First-principles data

r²SCAN+rVV10 predicts that alpha-Ti3C2Si has a density of electronic states g(E) within roughly 0.4 eV on either side of the Fermi level of 0.303 states/eV per atom.
DFT-LDA predicts that neutral H in an interstitial position in trigonal YSc2S3 in P-3m1, #164 (24-atom cell) has a density of electronic states g(E) within roughly 0.4 eV on either side of the Fermi level of 0.480 states/eV per atom.
HSE06 hybrid DFT gives Ge substituting for In (next to 2 N) in In4N3As in Pmm2 (1 in 16) a density of electronic states g(E) within roughly 0.4 eV on either side of the Fermi level of 0.065 states/eV per atom.
optB88-vdW predicts that a Ru substitutional on Ir in tetragonal Ca2IrCuN in P4/mmm, #123 (1 in 6) has a density of electronic states g(E) within roughly 0.4 eV on either side of the Fermi level of 0.379 states/eV per atom.